r2SCAN gives Pt3Au in R-3m (remark: the magnetic order is undecided) a magnetic moment of 0.1 μB/atom.
a learned potential, on slabs that it relaxed and DFT didn't predicts that NaZn3InTe5 in P2_13 has an area-weighted surface energy of the Wulff shape (MLIP-relaxed slabs, no DFT relaxation) of 0.32 J/m^2, a Wulff area fraction of the main facet family from slabs relaxed with a machine-learning potential but not with DFT of 100 %, a Wulff shape flatness (MLIP-relaxed slabs, no DFT relaxation) of 1, an elongation of the Wulff polyhedron based on surface slabs relaxed by a machine-learned force field instead of DFT of 1 and an equilibrium morphology sphericity (slabs optimised by ML potential, not by DFT) of 0.90.